{"compound": "CH2C(O)CHC(CH2)O* dissociation to CH2C(O)CHC(CH)O* + H* on O/Rh(111) with 6.0 O atoms/nm²", "system": "1.01 nm² cell", "method": "r2SCAN+rVV10//rev-vdW-DF2", "remark": "the same calculation in rev-vdW-DF2 missed its lab check on clean surfaces' barriers; the slab's lower magnetic state isn't used", "barrier height from the adsorbed reactant to the transition state [eV]": 1.44, "reverse barrier height, Eb,rev, from products at infinite separation on the surface [eV]": 0.28, "difference in gas-referenced transition-state energy between the covered and clean surfaces (covered − clean) [eV]": 0.95}
{"compound": "wurtzite CoO(0001) with 5.7 bridging OH per nm² (a model of native cobalt oxide)", "system": "reaction O-H* + Hf(OiPr)4 → O-Hf(OiPr)3* + iPrOH (Hf(OiPr)4 = tetraisopropoxohafnium), 1.40 nm² cell, gas at 10 Pa", "method": "transition-state theory on r2SCAN+rVV10", "remark": "not checked against measurements", "activation energy from the local Arrhenius slope for gaseous product desorption at 250 °C [eV]": 0.49, "log₁₀ of the Arrhenius prefactor for desorption of the gaseous reaction product, in s⁻¹, at 250 °C": 17.1, "decadic logarithm of the rate constant for release of the gaseous product from the surface in s⁻¹ at 250 °C": 12.3}
{"compound": "a-InGaZnO4 model prepared by cooling at 270 K/ps", "system": "Ga atom (bonded to 4 O at 1.81 to 1.93 Å), defect-free, quenched sample 6", "method": "r2SCAN", "remark": "such values missed their lab check; a learned potential made the glass", "⁷¹Ga NMR quadrupolar coupling parameter C_Q [MHz]": 17.4, "quadrupole asymmetry parameter η": 0.64}
{"compound": "GaAs", "system": "O_As–N_As complex, charge +1", "method": "r2SCAN", "Bader atomic charge at a single Ga site (distance to defect centre: 1.8 Å) [e]": 0.88, "average net Bader charge of 2 gallium atoms at a distance of 2.9 Å from the defect centre [e]": 0.90, "average net Bader charge of 2 gallium atoms at a distance of 3.0 Å from the defect centre [e]": 0.86, "average net Bader charge of 2 arsenic atoms at a distance of 3.1 Å from the defect centre [e]": -0.67, "Bader atomic charge at a single As site (distance to defect centre: 3.5 Å) [e]": -0.66, "Bader atomic charge at a single Ga site (distance to defect centre: 3.9 Å) [e]": 0.91}
{"compound": "aqueous-phase rupture of the Si–O linkage by the HF2⁻ ion in gallium silicate modeled as the cluster Si(OH)3-OGa(OH)2(H2O)", "system": "3 further explicit waters, etchant at 1 mol/L, associative path", "method": "ωB97M-V/SMD//B3LYP-D4", "remark": "this method missed its lab check; in ωB97M-V/SMD it lies below a neighboring minimum, so is no barrier from that side; includes the metal's uptake of water; the metal may hold too few waters; forms with a further bridge, which can be much lower, were left out", "Gibbs free energy of the first transition state (Si-F bond formation) relative to the separated reactants at 25 °C [kJ mol⁻¹]": 22.3}
{"compound": "amorphous In-Ga-Zn oxide (In:Ga:Zn = 1:2:1)", "system": "Ga atom (with a share of the trapped electrons; neighbours O at 1.84, 1.84 and 1.89 Å; nearest metal In at 2.59 Å; 1.61 Å from the defect) at an O vacancy (charge 0; the missing O was bonded to 1 In, 1 Ga and 1 Zn; nearest metals Ga at 1.6 Å, Zn at 1.8 Å, In at 2.0 Å, Zn at 3.4 Å and Ga at 3.5 Å)", "method": "LAK ΔSCF on r2SCAN geometries", "remark": "not checked against measurements; a learned potential made the glass", "Ga 2p core-level binding energy shift relative to the Ga average in the defect-free film [eV]": -0.65}
{"compound": "OSG (SiCOH) with a Si-CH2-Si to Si-O-Si ratio of 1:3 (Si32C16O48H32 cell)", "system": "reaction Si-O + H2 → Si-H + H-O of one molecule with one Si-O bond, at one 1.62 Å bond picked as typical, with the attacked Si bonded to 3 O and 1 C, and the leaving O to 2 Si at an angle of 138° to the bond, before the molecule comes", "method": "r2SCAN+rVV10", "remark": "the glass is a bond-switching model", "Bader effective charge of the Si being attacked [e]": 3.15, "Bader charge on the leaving O atom [e]": -1.64}
{"compound": "rutile SnO2", "system": "Sb_Sn–Ga_Sn complex, charge 0", "method": "r2SCAN", "average net Bader charge of 2 oxygen atoms at a distance of 1.3 Å from the defect centre [e]": -1.27, "average net Bader charge of 2 oxygen atoms at a distance of 2.5 Å from the defect centre [e]": -1.28, "average net Bader charge of 2 oxygen atoms at a distance of 2.6 Å from the defect centre [e]": -1.29, "average net Bader charge of 4 oxygen atoms at a distance of 3.4 Å from the defect centre [e]": -1.29, "average net Bader charge of 2 oxygen atoms at a distance of 4.0 Å from the defect centre [e]": -1.29, "Bader atomic charge at a single Sn site (distance to defect centre: 4.7 Å) [e]": 2.58}
{"compound": "methylated amorphous SiO2 as a model for SiOCH, with 2.8 Si–CH3 nm⁻² and 1.4 OH nm⁻²", "system": "reaction O-H* + Ru(EtCp)(NC4H4) → O-Ru(EtCp)* + pyrrole (Ru(EtCp)(NC4H4) = (ethylcyclopentadienyl)(pyrrolyl)ruthenium), 1.45 nm² cell", "method": "r2SCAN+rVV10", "remark": "one patch of a glass that a learned potential made; the slab may have a lower form", "dTS(H–N) of the bond formed in the reaction [angstrom]": 1.06, "dTS(Ru–O) of the bond formed in the reaction [angstrom]": 2.59, "O–H separation at the saddle point for the bond that breaks [angstrom]": 1.63, "Ru–N separation at the saddle point for the bond that breaks [angstrom]": 2.57, "smallest of the 4 scissile ruthenium–carbon bond distances at the transition state [angstrom]": 2.20, "longest of the 4 scissile Ru–C bond lengths in the TS geometry [angstrom]": 2.40}
{"compound": "aqueous oxidation of the Ge-H bond of GeH(GeH3)2-H (a cluster model of germanium) by H2O2 with H3O⁺", "system": "3 further explicit waters, etchant at 1 mol/L, its parts already together, one-step oxidation", "method": "B3LYP-D4/C-PCM", "remark": "this method missed its lab check; ωB97M-V's barriers for Ge and SiGe are far above those from measured etch rates", "increase in Gibbs energy at 25 °C across the pair of points setting the barrier in ωB97M-V [kJ mol⁻¹]": 96.6}
{"compound": "amorphous 1:3:2 indium-gallium-zinc oxide", "system": "O atom (bonded to 2 In and 1 Ga; 3.81 Å from the defect) at an O vacancy (charge 0; the missing O was bonded to 3 In and 1 Ga; nearest metals Ga at 1.7 Å, In at 2.2 Å, In at 2.5 Å, In at 2.6 Å and Zn at 3.1 Å)", "method": "HSE06 on r2SCAN geometries", "remark": "such values missed their lab check; a learned potential made the glass", "¹⁷O quadrupole coupling C_Q (eQV_zz/h) [MHz]": 4.80}
{"compound": "polar orthorhombic (Pca21) Hf0.5Zr0.5O2 with Mg on 3.12% of the cation sites and compensating vacancies on 1.56% of the O sites", "system": "(001) film at -3% biaxial strain, one quasi-random Zr16Hf15MgO63 cell, single domain, axis 1 the long one and 3 along the polarization as counted from fluorite", "method": "r2SCAN", "remark": "not checked against measurements; functionals disagree widely", "33 component of the piezoelectric stress tensor e [C/m²]": -0.04}
{"compound": "Si(100)-(2×1) with Cl-saturated dimers (1 Cl on each dimer Si)", "system": "recoil ejection of SiCl from the surface, kick along the outward normal to the group SiCl as a whole, which has 3 Si-Si bonds to the surface and whose Si lies 1.94 Å below the highest atom, 1.18 nm² cell at 0 K, one trajectory after a recoil of 9.525 eV", "method": "r2SCAN molecular dynamics", "upward displacement of the SiCl after 120.16 fs [angstrom]": 3.53, "upward displacement of the SiCl after 153.35 fs [angstrom]": 4.01}
{"compound": "subsurface H_i in TaSi2(10-12) (Si termination)", "system": "1.0 H atoms/nm², most stable site 2.15 to 4.3 Å deep", "method": "rev-vdW-DF2", "maximum host-atom displacement [angstrom]": 0.27, "host-lattice distortion energy E_dist [eV]": 0.25}
{"compound": "gas-phase reaction Hf(NMe2)3(dmae) → Hf(NMe2)3 + dmae", "system": "dmae: 2-dimethylaminoethoxo", "method": "a collision-limit estimate on PBE0-D3(BJ)", "remark": "not checked against measurements", "upper bound on log10(k∞/s⁻¹) at 200 °C": -34.1, "upper bound on log10(k∞/s⁻¹) at 300 °C": -24.4, "upper bound on log10(k∞/s⁻¹) at 400 °C": -17.6}
{"compound": "P at the coincidence interface of Rh(111) with β-Si3N4(0001)", "system": "one solute atom per 1.56 nm², matched at 25:3 surface cells, rotated by 30°, Si3N4 strained by 2% and 2%", "method": "r2SCAN", "remark": "not checked against measurements; an idealized interface, with no sites tried inside the Si3N4; the host has moments that may be an artifact; may not be fully relaxed", "surface segregation energy, substitutional solute in bulk Rh to the Rh fracture surface, negative if bound [eV]": -1.87}